Computed values

Q: What does GW (G0W0@r²SCAN) give for K2AuSb in Cmcm?
A: The theoretical widest gap near the Fermi level is 1.522 eV and the theoretical gap between filled and empty levels is 1.522 eV.

Q: What does r2SCAN give for neutral interstitial Si (Si_{i}) in ZrTiCu2Si4 in P4mm (32-atom cell)?
A: The density of states within about 0.4 eV of the Fermi level is 0.221 states/eV per atom.

Q: What does r2SCAN give for YSc8 in I4/mmm?
A: The formation energy is 0.1 eV/atom.

Q: What does PET-OMat-S (machine-learned potential) give for Ta3W4Cr in P4/mmm?
A: The volume is 16 Å³/atom.

Task: estimate the HSE06 result for the (100) surface of KAuCl2 in C2/m (4.1 Å film).
Answer: ionization potential 7.0 eV

Task: estimate the PBEsol+SOC result for MnFe4 in I4/mmm.
Answer: magnetic moment 1.9 μB/atom

Q: What does SevenNet-l3i5 (machine-learned potential) give for the (110) surface of Ir2Ni in I4/mmm (9.5 Å film)?
A: The surface energy is 2.4 J/m2.

Q: What does HSE06 give for Sc2ZrAlSi in P4/mmm?
A: The theoretical band gap is 0.0 eV.

Q: What does optB88-vdW give for substitutional Rb on the Ba site (RbBa) (site 2 of 2) in Ba2Bi2O7 in Imma (1 in 8) (remark: doubtful: it includes the strain energy of another functional's geometry)?
A: The substitution energy is 4.8 eV.

Task: estimate the SCAN result for the (010) surface of PbSn5Te6 in C2/m (20.1 Å film) (remark: doubtful: it includes the strain energy of another functional's geometry).
Answer: surface energy 0.3 J/m2

Task: estimate the LDA result for the (11-20) surface of Mg2CdZnO4 in P3m1 (6.7 Å film) (remark: doubtful: it includes the strain energy of another functional's geometry).
Answer: surface energy 1.3 J/m2

Task: estimate the PBEsol result for SrZnOTe in P6_3mc.
Answer: elastic constant C13 27.28 GPa, elastic constant C33 72.55 GPa, elastic constant C44 22.98 GPa, Poisson's ratio (Hill average) 0.285, longitudinal speed of sound in a polycrystal 3.996 km/s and transverse speed of sound in a polycrystal 2.192 km/s